DFT results

crystal; space group; method; dip position in the reflection spectrum [nm]; reflectance at the dip [%]
PrAgAl₂; R3̄m; DFT (r2SCAN); 740; 51